According to DFT (PBEsol), a free-standing 2D crystal of TaNbW2S8 (remark: doubtful: it includes the strain energy of another functional's geometry) has a mixing enthalpy ΔH_mix with respect to NbWS4 and TaWS4 in the same 2D structure of -0.403 meV/atom.